DFT results

Q: What does r²SCAN molecular dynamics give for the recoil ejection of SiCl from the surface of Si0.5Ge0.5(100)-(2×1) with one H on each dimer atom, then H replaced by Cl at 3.3 per nm² (kick along the outward normal to the group SiCl as a whole, which has 2 Si-Si and 1 Si-Ge bonds to the surface and whose Si lies 2.00 Å below the highest atom, 1.22 nm² cell at 0 K, one trajectory after a recoil of 9.558 eV)?
A: The E_kin,⊥(SiCl) at t = 108.08 fs is 1.34 eV and the E_kin,⊥(SiCl) at t = 134.48 fs is 1.11 eV.

Q: What does DFT-r2SCAN give for HfC (Fm-3m) (in tension along [111], other stresses relaxed) (remark: past the first instability in r2SCAN)?
A: The σ_true at 17.5% tensile strain is 66.7 GPa, the σ_true at 20% tensile strain is 72.2 GPa, the σ_true at 22.5% tensile strain is 76.9 GPa, the σ_true at 25% tensile strain is 80.6 GPa, the σ_true at 27.5% tensile strain is 83.5 GPa and the σ_true at 30% tensile strain is 85.5 GPa.

Task: estimate the RPBE//r²SCAN+rVV10 result for the reaction Ni* + CH3COOH(g) → Ni(CH3COO)* + 0.5 H2(g) at the added Ni atom (originally bonded to 3 Ni) on Ni(111) with an adatom (1.30 nm² cell) (remark: not checked against measurements).
Answer: energy of reaction for ligand uptake -0.61 eV

Task: estimate the optB86b-vdW result for a bilayer of HfSSe (S-Hf-Se from the bottom) on GaSe midway between AbbA BcA and AbbA CaB stacking (sites lettered from the bottom, anions in capitals, strained to a common lattice) (remark: not checked against measurements).
Answer: potential step ΔV (upper minus lower vacuum) -51.0 mV